HSE06 run on monoclinic ZrO2 in P21/c, La on Zr's site next to Ti on Zr's site, in its lowest form at each charge (remark: not checked against measurements) finished: (-1/-2) thermodynamic transition level above the valence band edge = 4.14 eV, pressure coefficient of the energy separation from the VBM up to the (-1/-2) level = 13 meV/GPa, pressure coefficient of the (-1/-2) transition level relative to the conduction band, as depth below the CBM = -16 meV/GPa
HSE06 run on GaAs (gallium arsenide), Se_{As}–O_{As} center, charge +1, spin 1/2, about Cs symmetry, nucleus: As with 4 Ga at 2.45 to 2.46 Å, 6.22 Å from the atom with the most spin, mean of 2 alike (remark: this charge is never the stable one) finished: spin density integrated over the atom's Voronoi cell = 0.018 electrons, PAW-sphere s spin population of the atom = 0.002 electrons, l = 1 component of the spin population in the atom's PAW sphere = 0.009 electrons
LDA run on perovskite-type SrTiO3 in which lead replaces 6 of the strontium atoms in 8 formula units, 1 SQS cell, unstressed, sp. gr. P4mm, apc ≤ bpc ≤ cpc (remark: the same calculation in PBEsol on the r2SCAN+rVV10 structure missed its lab check) finished: aa component of the electronic dielectric tensor = 7.32, high-frequency relative permittivity ε∞ in the b direction = 7.32, electronic (ion-clamped) permittivity along c = 6.80
HSE06-D3(BJ)//r²SCAN+rVV10 with a ωB97M-V cluster correction run on Ge(110) surface with its remaining dangling bonds terminated by H, reaction GeH3* + H* → GeH2* + H2(g) (elimination from an adsorbed fragment; the group's H leaves with the other site's H) at two bonded surface atoms (Ge-GeH3 and Ge-H), 1.36 nm² surface cell (remark: not checked against measurements) finished: forward reaction barrier, Ea,fwd = 2.25 eV
B3LYP-D4/C-PCM run on second transition state in the aqueous cleavage of the Si-Si bond of SiH(OH)2-SiH3 (a cluster model of silicon) by HF2⁻ with NH4⁺, 3 further explicit waters, etchant at 1 mol/L, its parts already together, associative path; at this point: Si-Si breaks finished: Si-Si bond distance (bond to the leaving group) = 3.174 Å, magnitude of the imaginary vibrational frequency = 116 cm-1
r²SCAN run on CoAl (cobalt aluminide) in Pm-3m, V_Al–Ar complex, Ar adjacent to 8 Co and 6 Al (remark: not checked against measurements; run without spin, though r2SCAN would give the crystal moments; the small cell strains the interstitial, raising its energy) finished: vacancy trapping energy of interstitial argon neglecting zero-point energy (positive when trapping is favorable) = 7.04 eV, Eb of interstitial Ar to the vacancy (with ZPE, Eb > 0 for attraction) = 7.07 eV
HSE06 run on β-gallium oxide, Va_{Ga}–Ti_{Ga} center, charge +1, spin 1/2, on the Ga site with 4 O at a mean 1.84 Å and the Ga site with 4 O at a mean 1.84 Å, about C2 symmetry, nucleus: O with 2 Ga at 1.87 to 2.03 Å and 1 Ti at 2.05 Å, 3.15 Å from the atom with the most spin, mean of 2 alike (remark: the ground state is unsure; may be spin-contaminated) finished: a_iso(¹⁷O) = 55.1 MHz, A_dip(¹⁷O) (A∥ = A_iso + 2A_dip) = 81.1 MHz, ¹⁷O quadrupolar coupling constant CQ = -5.97 MHz, η_EFG = 0.82, spin density integrated over the atom's Voronoi cell = -0.501 electrons, PAW-sphere s spin population of the atom = -0.010 electrons
RPBE//rev-vdW-DF2 run on the reaction Rh(EtCp)(cod)* + O* → Rh(cyclo[C(CHCH3)CHCHCHCH])(cod)* + OH* on Rh(100), cod: 1,5-cyclooctadiene (remark: an adsorbed state has a lower form, perhaps behind a barrier) finished: reaction barrier referenced to the separately adsorbed reactants = 0.87 eV